Simulation summary

We ran r²SCAN+U+rVV10 on PbCu2O3 in C2/m, monoclinic and found that its maximum magnetic moment on an individual atom is 0.69 Bohr magnetons, its magnetic polarization J is 0.00 T and its ferromagnetic stabilization energy relative to the lowest competing magnetic order is -11.4 meV per magnetic atom. When Cu3Al3Si5P8Se4 in I-4, tetragonal is calculated with a search for surface states (r²SCAN), the calculated energy range of the band gap covered by surface states is 0.00 eV, the calculated in-gap extent of occupied surface states above the bulk VBM is 0.00 eV and the calculated energy depth to which empty surface states extend into the bandgap is 0.00 eV.